DFT results

rVV10 predicts that SnMn₂S₆ (P3̄m1, trigonal) (constrained to the TiMn₂S₆ lattice) has a magnetic moment of 0.6 μB per atom.
vdW-DF2 predicts that AgSnSb (F4̄3m, cubic) has a formation energy of 0.1 eV per atom.
DFT (r2SCAN) gives Nb₅Fe (P4/mmm, tetragonal) (+1.6% biaxial (001) strain at constant perpendicular cell length) a lowest optical phonon at the zone centre (negative if imaginary) of 61.35 cm⁻¹.
DFT (PBEsol) predicts that Cs₂OsZnC₆N₆ (Fm3̄m, cubic) has a lowest optical phonon at the zone centre (negative if imaginary) of -54.97 cm⁻¹.
MACE-MPA-0 (machine-learned potential) predicts that K₄Na₃AgO₄ (I4̄2m, tetragonal) has a transverse speed of sound in a polycrystal of 1.887 km/s and an elastic Debye temperature of 243.5 K.
MACE-MPA-0 (machine-learned potential) gives Cu₂CdSnSTe₃ (Cm, monoclinic) (at p = 1 GPa) a lowest optical phonon at the zone centre (negative if imaginary) of 43.72 cm⁻¹.
PBEsol+D3(BJ) predicts that SrLiAs (P6₃/mmc, hexagonal) has a formation energy of -1.1 eV per atom.
r2SCAN+rVV10 gives Cs₂RbMg₃H₉ (R3̄m, rhombohedral) a volume of 16 Å³ per atom.